First-principles data

product-side complex on the gas-phase ligand-exchange pathway from GaH2(C2H5) + BH3 to GaH3 + BH2CH2CH3, spin-zero state by r2SCAN-D4//ωB97X-D3(BJ) (remark: not checked against measurements) => H(298 K) − ΣH(free reactants, 298 K) -161.5 kJ/mol
oxygen vacancy near the a-La2O3/a-SiO2 interface, distance to interface 1 = 6.0 Å, in a-SiO2, Si coordination number 2 by HSE06 (remark: one site in one model; one charge is only metastable; this method missed its lab check; includes rebonding) => vertical CTL (-1 → 0) referenced to the VBM of a-La2O3 1.91 eV, relaxation energy after the vertical transition from charge -1 to 0 4.38 eV, mass-weighted atomic displacement on charge capture or emission, ΔQ (0/-1) 13.7 amu^½ Å
MoCl4 adsorbed on Si-terminated Mo3Si(110) precovered with 8.9 Si per nm², 1.35 nm² cell by r2SCAN+rVV10//rev-vdW-DF2 (remark: the same calculation in rev-vdW-DF2 missed its lab check on clean surfaces) => adsorption energy E_ads (negative = bound) -2.27 eV
amorphous InGaZnO4 (cooled at 3 K/ps), O atom (bonded to 1 In and 3 Zn; 2.48 Å from the defect) at an O vacancy holding one H (charge -1; as H on metal; the missing O was bonded to 2 In and 2 Zn; nearest metals In at 1.7 Å, Zn at 1.9 Å, In at 2.1 Å, Zn at 2.4 Å and Ga at 3.4 Å) by r²SCAN (remark: not checked against measurements; a learned potential made the glass; it may ionize in a larger cell; metals trap two of the electrons, and in HSE06 such forms are almost never as stable as charge +1; without the cell's charged background, about 0.2 eV higher per unit of positive charge; with the core hole its sign may differ) => O 1s binding energy shift without final-state effects, relative to the O average in the defect-free film -0.03 eV, ΔEB(O 1s, initial state) with respect to the same site in the defect-free cell 0.30 eV
SiH3Cl* dissociation into SiH2Cl* and H* on the Si-terminated (112) surface of tetragonal MoSi2 with 16.9 preadsorbed F atoms per nm², in-plane cell area 1.24 nm² by optB88-vdW//rev-vdW-DF2 (remark: the same calculation in rev-vdW-DF2 missed its lab check on clean surfaces' barriers; the layer has a lower arrangement that the search missed; the surface itself rearranges; the layer rearranges into a higher form than its reference, and a lower one may exist; may include a further rebuilding of the surface; it binds differently on the clean surface) => ΔETS relative to the clean surface (gas-phase reference for both) 1.40 eV
a single Mg adatom on Si(111), with one Cl on each top Si atom by r2SCAN+rVV10 (remark: this method missed its lab check on metal adatoms; the adatom is metastable, as it's lower once it enters or rearranges the surface) => atomic adsorption energy with respect to the isolated atom (negative means binding) -0.970 eV
free-standing HfO2 slab (parent phase: tetragonal P42/nmc, orientation: (101), cation layers: 6), indexed on a 3.6 × 3.6 × 5.2 Å cell, with 2 H2O taken up on each face, doped with 2 N for O and 1 O vacancy per 45 Å² cell, dopants in the outermost cation layer at the face with the lower vacuum level before doping by r2SCAN+rVV10 (remark: not checked against measurements; the doped film is only metastable) => average number of cations bonded to N 4, mean nitrogen bond length ⟨d⟩ 2.110 angstrom, average Bader charge on the nitrogen atoms -1.69 e, mean number of cations bound to NH3 1, mean bond length of NH3 2.31 Å, mean Bader charge of NH3 0.08 e
an As vacancy near the interface of pseudomorphic In0.5Al0.5As on In0.5Ga0.5As(001), 5.1 Å into the In0.5Al0.5As from interface 1, at a site bonded to 2 Al + 2 In by HSE06 (remark: one site in one model; one charge is only metastable; this method missed its lab check) => energy of the +1/-1 transition level relative to the valence-band edge of In0.5Al0.5As 0.97 eV, thermodynamic transition level (+1/-1), energy below the conduction band edge of In0.5Al0.5As 0.36 eV, energy of the 0/-1 transition level relative to the valence-band edge of In0.5Ga0.5As 0.66 eV, thermodynamic transition level (0/-1), energy below the conduction band edge of In0.5Ga0.5As -0.14 eV, energy of the 0/-1 transition level relative to the valence-band edge of In0.5Al0.5As 0.88 eV, thermodynamic transition level (0/-1), energy below the conduction band edge of In0.5Al0.5As 0.45 eV
C replacing O near the interface of an amorphous HfO2 layer on amorphous In2O3, distance from interface 1 into the amorphous In2O3: 2.3 Å by TASK (remark: one site in one model; shallow levels aren't counted; includes a wider rearrangement of the stack) => stable charge q between the valence and conduction band edges of a-In2O3 6 e
gallium zinc oxide (amorphous, 1 Ga per 5 Zn), O atom (bonded to 3 Ga; 2.67 Å from the defect) at interstitial H (charge -1; as H on metal; nearest metals Zn at 1.6 Å, Ga at 1.7 Å, Ga at 3.1 Å, Zn at 3.2 Å and Zn at 3.4 Å) by r²SCAN (remark: not checked against measurements; a learned potential made the glass; usually not the lowest form at this charge; without the cell's charged background, about 0.2 eV higher per unit of positive charge; with the core hole its sign may differ) => O 1s binding energy shift without final-state effects, relative to the O average in the defect-free film 0.17 eV, ΔEB(O 1s, initial state) with respect to the same site in the defect-free cell -0.08 eV
In2O3 in the amorphous phase, O atom (bonded to 4 In; 3.24 Å from the defect) at interstitial H (charge +1; as a hydroxyl; nearest metals In at 2.7 Å, In at 2.7 Å, In at 2.7 Å, In at 3.2 Å and In at 3.8 Å) by LAK on r2SCAN geometries (remark: such values missed their lab check; a learned potential made the glass; the structure isn't a minimum in HSE06) => ¹⁷O quadrupolar coupling constant C_Q 1.37 MHz
gaseous Ga2(C7H10F6NO2)2(Me)4 (C7H10F6NO2 has SMILES COCCNCC([O-])(C(F)(F)F)C(F)(F)F), from the P21/c crystal, 2 f.u. per primitive cell, hypothetical, assumed isostructural with the In analogue by rev-vdW-DF2 (remark: the molecule's bonds changed as the crystal relaxed, so its structure may be wrong) => lowest normal-mode frequency (harmonic) 12 cm⁻¹
the reaction AlH(CH3)2Cl* → AlH(CH3)2* + Cl* on Al/Ru-terminated RuAl(110) by RPBE//rev-vdW-DF2 (remark: this method puts whole depositions too far uphill) => reaction energy with each species adsorbed separately -0.58 eV
Ti2N [P42/mnm], Re on Ti's site by RPBE on r2SCAN geometries (remark: not checked against measurements) => Re impurity formation energy, referenced to bulk Re and bulk Ti 1.75 eV
the reaction Ru(CH2CHCHCH2)(CO)3* → Ru(CH2CHCHCH2)(CO)2* + CO* on Ru(0001) precovered with 1.9 CH2CHCHCH2 per nm², 1.59 nm² cell by harmonic transition-state theory on RPBE//rev-vdW-DF2 (remark: may be too fast, as any rise to the separated fragments isn't counted) => log10 γ (reaction probability per gas-phase collision with the surface, no blocking by the layer, 300 °C) 0.0
reaction SiH4* + F* → SiH3* + HF* on Ru/Si-terminated CsCl-type RuSi(110) precovered with 12.3 F per nm², in-plane cell area 0.97 nm² by RPBE//rev-vdW-DF2 (remark: the layer has a lower arrangement that the search missed; the surface itself rearranges; the layer rearranges into a lower form than its reference; may include a further rebuilding of the surface; it binds differently on the clean surface) => ΔETS relative to the clean surface (gas-phase reference for both) 2.82 eV